{"formula": "AgCN", "sg": "No. 183", "xc": "r2SCAN", "mean electron effective mass [m_e]": 0.45}
{"formula": "ordered MgSn0.5Ge0.5N2", "sg": "No. 82", "xc": "LDA", "volume [Å³/atom]": 12.5}